interstitial Ag in amorphous Mo₂C, atom relaxed after insertion at the largest voids, unweighted mean over sites
functional: r2SCAN
remark: not checked against measurements; a learned potential made the glass
incorporation energy with respect to bulk Ag: 2.61 eV

GaSb (space group F-43m) doped with 5.5×10²⁰ cm⁻³ B occupying 3.12% of the Ga sublattice, periodic doping with neutral atoms, cell held at the pristine r2SCAN+rVV10 size and shape
functional: r2SCAN
direction-averaged linear strain of the lattice at zero stress: -0.435 %
fractional lattice constant change divided by dopant number density: -7.92 Å³

Mg4 cluster adsorbed on clean RuO₂(110), lowest total energy among the structures sampled, no cluster-surface reaction
functional: PBEsol
remark: the same calculation in r2SCAN+rVV10 missed its lab check; rests on an intact structure that is metastable against reacting with the surface; the slab's magnetism may be an artefact
per-atom dissociation energy of the supported cluster into isolated adatoms: 0.08 eV
adatom detachment energy (one atom, final state an isolated adatom): 0.20 eV
formation energy per atom relative to the bulk metal: -1.38 eV
Eb/n relative to isolated gas-phase atoms (positive = bound): 3.09 eV
E_2 + E_2 − EN (adsorbed clusters, N the total number of atoms): -0.19 eV

CH2CO adsorbed on Rh(100)
functional: r2SCAN+rVV10//rev-vdW-DF2
remark: the same calculation in rev-vdW-DF2 missed its lab check on binding energies
harmonic ΔG_ads at 200 °C, 10 Pa: -1.24 eV
harmonic ΔG_ads at 300 °C, 10 Pa: -0.96 eV
harmonic ΔG_ads at 400 °C, 10 Pa: -0.68 eV

Ti2N (P42/mnm), Sc on Ti's site
functional: RPBE on r2SCAN geometries
remark: not checked against measurements
solution energy of Sc relative to bulk Sc and bulk Ti: 0.45 eV

fluorinated wurtzite ZnO(10-10), with 11.9 F per nm², ligand transfer F* + AlF(CH3)2 → CH3* + AlF2(CH3), which hands CH3 to a top Zn atom (originally bonded to 4 F and 1 O), 1.34 nm² cell
functional: transition-state theory on r2SCAN+rVV10
remark: this method missed its lab check on barriers; a higher saddle may lie on the way; the products lie above the transition state; the surface is metastable, as it has a lower form
log10 of the rate constant (s⁻¹) from the adsorbed state at 150 °C: 6.1
log10 of the rate constant (s⁻¹) from the adsorbed state at 250 °C: 7.3
log10 of the rate constant (s⁻¹) from the adsorbed state at 350 °C: 8.0

diamond cubic Si, Ga_Si–Mnᵢ center, charge 0, spin 2, about Cs symmetry, nucleus: Si with 4 Si at 2.34 to 2.43 Å and 1 Mn at 2.45 Å, 2.45 Å from the atom with the most spin
functional: r2SCAN on HSE06 geometries
remark: the isotropic part lacks core polarization
²⁹Si a_iso: 11.7 MHz
anisotropic part b of the silicon-29 hyperfine interaction (where A∥ = a + 2b): 1.47 MHz

hydrogen interstitial (H_i) in amorphous Sn-Zn oxide with Sn:Zn = 1:1, charge state -1, H bonded to Sn (1.78 Å), closest O 2.58 Å away from H
functional: r2SCAN
remark: a learned potential made the glass; this method's wavenumbers just missed their lab check
frequency of the highest harmonic H mode: 1676 cm-1
q_Bader(H): -0.43 e

zinc blende AsGa, N_As–V_As center, M_tot = 0 μ_B at q = +3, M_tot = 1 μ_B at q = +2
functional: r2SCAN
remark: one charge is never the lowest (negative U); one charge would lose its carrier to a band; such values missed their lab check
relaxation energy in charge state +3, from the equilibrium geometry of charge state +2: 0.43 eV
Huang–Rhys factor S for relaxation in charge state +3 from the geometry of charge state +2: 34
effective phonon energy ħΩ in charge state +3, along the +3/+2 configuration coordinate: 12 meV
relaxation energy in charge state +2, from the equilibrium geometry of charge state +3: 0.32 eV
Huang–Rhys factor S for relaxation in charge state +2 from the geometry of charge state +3: 28
effective phonon energy ħΩ in charge state +2, along the +3/+2 configuration coordinate: 11 meV

fluorinated α-Al2O3(0001), with 15.3 bridging F per nm², then modified (O replaced by 2 F: 0.7 per nm²), recoil ejection of AlF from the surface, Al at z_top − 3.50 Å (z_top = highest atom), AlF kicked as one unit along the outward normal with its shared ligands, bonded to the surface via 2 Al-O, 3 Al-F and 1 F-Al, A = 1.37 nm², T = 0 K
functional: r2SCAN
remark: not checked against measurements
neutral AlF removal energy at frozen geometry: 14.65 eV

aqueous cleavage of the Si-O bond of Si(OH)2F-OH by two HF, 1 M pre-complexed etchant, +3 explicit H2O, associative route
functional: LC-ωPBE-D3(BJ)/SMD//B3LYP-D4
remark: this method missed its lab check
free energy of activation ΔG_act (25 °C, max. rise from reactants or any prior minimum): 46.7 kJ/mol
log10 k (Eyring, per bond, k in s⁻¹, 25 °C, 1 M preassociated etchant): 4.6

diamond-cubic Ge, S_Ge, charge state +2, free-carrier scattering neglected, defect concentration 1 × 10²⁰ cm⁻³, T = 300 K, RTA
functional: HSE06 (partly with r2SCAN force constants) + T-matrix and Boltzmann transport
remark: the same calculation in r2SCAN missed its lab check on dopants that give free carriers; from a small supercell, whose images affect the defect strongly
phonon frequency at 50% thermal conductivity accumulation: 1.2 THz
phonon mean-free-path threshold below which 50% of heat conduction occurs: 720 nm

amorphous InGaO_x (In/Ga = 2/1), O atom (bonded to 4 In; 3.96 Å from the defect) at interstitial H (charge +1; as a hydroxyl; nearest metals In at 2.5 Å, In at 2.6 Å, In at 2.7 Å, In at 2.7 Å and Ga at 3.2 Å)
functional: r2SCAN
remark: such values missed their lab check; a learned potential made the glass
electric quadrupole coupling constant C_Q of the O-17 nucleus: -2.72 MHz
asymmetry ηQ of the quadrupole coupling tensor: 0.69

one-layer-thick 2D WSe₂, one impact of a neutral 35 eV Ar atom, at normal incidence, aiming point 0.1 Å from the center of the largest gap between surface atoms, line of incidence 1.81 and 1.94 Å from two surface Se atoms, substrate at 0 K, depths relative to the highest substrate atom, positive into the substrate
functional: r2SCAN molecular dynamics
remark: one trajectory, not a mean
slab kinetic energy at 1 fs: 0.00 eV
slab kinetic energy at 6 fs: 0.00 eV
slab kinetic energy at 11 fs: 0.00 eV
slab kinetic energy at 16.2 fs: 0.04 eV
slab kinetic energy at 21.7 fs: 0.46 eV
slab kinetic energy at 22.9 fs: 0.69 eV

O vacancy with added H and Cl near the interface of SiO2 on Si(001) (model 2), distance from interface 1 into the Si: 0.8 Å
functional: HSE06
remark: one site in one model; shallow levels aren't counted
charge state stable for all Fermi levels in the Si band gap: 0.00 e

interstitial Mo atom in organosilicate glass (SiCOH) with 25% CH₂ bridges, net charge 0, mean of the cells
functional: r2SCAN
remark: not checked against measurements; the glass is a bond-switching model; a lower path may be missing
diffusion barrier for 10 Å of travel starting at the global-minimum site: 2.48 eV

amorphous In-Ga-Zn oxide (In:Ga:Zn = 1:1:2), O atom (bonded to 1 In, 1 Ga and 1 Zn; 2.91 Å from the defect) at interstitial H (charge -1; as H on metal; nearest metals Zn at 1.7 Å, In at 2.0 Å, In at 2.8 Å, Zn at 3.1 Å and Ga at 3.4 Å)
functional: HSE06 on r2SCAN geometries
remark: such values missed their lab check; a learned potential made the glass; usually not the lowest form at this charge
electric quadrupole coupling constant C_Q of the O-17 nucleus: 4.67 MHz

amorphous InZnO_x (In/Zn = 5/1), H atom (neighbours In at 1.78 Å (which has 5 O), In at 2.27 Å (5 O); nearest O at 2.46 and 2.52 Å) at interstitial H (charge -1; as H on metal; nearest metals In at 1.8 Å, In at 2.3 Å, In at 2.5 Å, In at 3.1 Å and In at 3.1 Å)
functional: LAK on r2SCAN geometries
remark: such values missed their lab check, which had only other elements; a learned potential made the glass; usually not the lowest form at this charge; includes a lasting rearrangement of the glass
²H quadrupole coupling C_Q (eQV_zz/h): 0.054 MHz
asymmetry ηQ of the quadrupole coupling tensor: 0.31

monoclinic HfO₂ (P2₁/c, no. 14), Lu_Hf–Y_Hf center, charge 0, atom: Y with 7 O at 2.16 to 3.02 Å, part of the defect
functional: HSE06 ΔSCF on r2SCAN geometries
remark: such values missed their lab check, which had only other elements
Y 3d core-level binding energy shift relative to substitutional Y on the Hf site in charge state -1: 0.57 eV

amorphous GaZnO_x (Ga/Zn = 1/1), Ga atom (neighbours O at 1.82, 1.83, 1.83 and 1.86 Å; nearest metal Ga at 3.00 Å; 4.67 Å from the defect) at an O vacancy holding one H (charge 0; as H on metal; the missing O was bonded to 3 Ga; nearest metals Ga at 1.9 Å, Ga at 2.0 Å, Ga at 2.4 Å, Zn at 2.9 Å and Zn at 3.4 Å)
functional: r2SCAN
remark: a learned potential made the glass; it may ionize in a larger cell; this form is never the stable one in HSE06
s-projected atomic spin population (PAW sphere): 0.006 electrons
p component of the local spin magnetization in the PAW sphere: 0.003 electrons
d contribution to the atomic spin moment inside the PAW sphere: 0.001 electrons

Si₂V (P6₂22, no. 180), P at a vacancy trap on the V sublattice, P with 8 Si and 4 V neighbors, one Si having left its site to become an antisite on the V sublattice
functional: r2SCAN
smallest ħω of the three localized P modes in a rigid host lattice: 38 meV
ħω_2 of P in the frozen host (ω1 ≤ ω2 ≤ ω3): 39 meV
highest vibrational mode energy ħω of P (host atoms fixed): 47 meV

N-doped amorphous Ga-Zn-O (one N_O, Ga:Zn = 2:1), site: O, original bonds: O–Ga 1.80 Å, O–Ga 1.84 Å, O–Zn 2.13 Å
functional: HSE06
remark: a learned potential made the glass; not checked against measurements, and a related check on crystals missed; one site in one model
transition level ε(+/-) measured from the VBM: 1.54 eV

amorphous Al2O3 on amorphous InGaZnO4, Zn atom (bonded to 3 O at 1.99 to 2.10 Å and 1 Ga at 2.46 Å; 1.8 Å from the defect's centre; 3.9 Å into the amorphous InGaZnO4 from the interface) at an O vacancy (charge 0; 3.9 Å into the amorphous InGaZnO4 from the interface) in a stack
functional: HSE06 ΔSCF
remark: atoms' shifts narrowly missed their lab check; one small model of the interface; includes a wider rearrangement of the stack
ΔEB(Zn 2p) relative to the same atom in the defect-free system: -0.78 eV

Ni₂Si (Pnma, no. 62), Arᵢ, another low site, Ar takes a site of Si and pushes that atom out, Ar next to 10 Ni and 1 Si, host Si/Ni displaced off the lattice sites, 0.21 Å from the nearest ideal Si site
functional: RPBE on rescaled r2SCAN geometries
remark: not checked against measurements; the whole cell distorts with the interstitial, so it may depend much on the cell's size; the small cell strains the interstitial, raising its energy
relative energy above the r2SCAN most stable site (Ar next to 9 Ni and 1 Si, host Si/Ni displaced off the lattice sites), without zero-point energy: 0.03 eV